Computed values

| Crystal | Symmetry | Case | Theory | Remark | Result |
|---|---|---|---|---|---|
| monoclinic hafnium oxide | - | Sc(Hf)–V(O) pair, charge 0, spin 1/2, on the O site with 3 Hf at a mean 2.08 Å, about C1 symmetry, nucleus: Sc with 6 O at 2.05 to 2.23 Å, part of the defect, 4.1 Å from the atom with the most spin | PBEsol on HSE06 geometries | - | ∫(ρ↑ − ρ↓) dV over the atom's Voronoi cell 0.162 electrons |
| 4H-silicon carbide | - | B(Si)–Mg(Si) pair, 4H polytype, charge 0, spin 3/2, on the quasi-cubic site of Si and the quasi-cubic site of Si, about C1 symmetry, nucleus: B with 4 C at 1.67 to 1.77 Å, part of the defect, 1.67 Å from the atom with the most spin | HSE06 | the ground state is unsure | ∫(ρ↑ − ρ↓) dV over the atom's Voronoi cell 0.002 electrons; s-orbital spin population in the atom's PAW sphere -0.004 electrons; integrated p spin density inside the atomic PAW sphere -0.002 electrons |
| ordered Hf0.5Zr0.5O2 | Pc | F(O)–W(Hf) pair, polar orthorhombic phase, Hf and Zr in alternate (001) planes, charge -1, spin 1, on the O site with 2 Hf and 1 Zr at a mean 2.11 Å, about C1 symmetry, nucleus: W with 5 O at 2.05 to 2.25 Å, 1 F at 2.32 Å and 1 Zr at 2.81 Å, part of the defect and with the most spin | DD-PBE0 on HSE06 geometries | - | ∫(ρ↑ − ρ↓) dV over the atom's Voronoi cell 1.550 electrons |
| silicon (Si) | - | Au(Si)–Se(Si) pair, charge 0, spin 1/2, about Cs symmetry, nucleus: Au with 3 Si at 2.35 to 2.37 Å and 1 Se at 2.76 Å, part of the defect and with the most spin | DD-PBE0 on HSE06 geometries | sensitive to the k-mesh | ∫(ρ↑ − ρ↓) dV over the atom's Voronoi cell 0.189 electrons |
| gallium phosphide (GaP) | - | Hf(Ga) center, charge -1, spin 1, about C3v symmetry, nucleus: Ga with 4 P at 2.34 to 2.37 Å, 3.89 Å from the atom with the most spin, mean of 6 alike | DD-PBE0 on HSE06 geometries | - | ∫(ρ↑ − ρ↓) dV over the atom's Voronoi cell 0.031 electrons |
| aluminum nitride (AlN) | - | C(N)–Ti(Al) pair, charge -1, spin 1/2, about Cs symmetry, nucleus: C with 3 Al at 1.89 to 1.92 Å and 1 Ti at 1.93 Å, part of the defect, 1.93 Å from the atom with the most spin | r2SCAN on HSE06 geometries | - | ∫(ρ↑ − ρ↓) dV over the atom's Voronoi cell -0.024 electrons |
| zinc-blende GaAs | F-43m | interstitial Ta, charge +1, spin 1, about C3v symmetry, nucleus: Ga with 4 As at 2.44 to 2.48 Å, 4.75 Å from the atom with the most spin, mean of 3 alike | DD-PBE0 on HSE06 geometries | - | ∫(ρ↑ − ρ↓) dV over the atom's Voronoi cell 0.007 electrons |
| monoclinic ZrO2 | P21/c | Nb on Zr's site next to Sc on Zr's site, charge -1, spin 1/2, about C1 symmetry, nucleus: Zr with 7 O at 2.06 to 2.27 Å, 3.32 Å from the atom with the most spin | PBEsol on HSE06 geometries | - | ∫(ρ↑ − ρ↓) dV over the atom's Voronoi cell 0.001 electrons |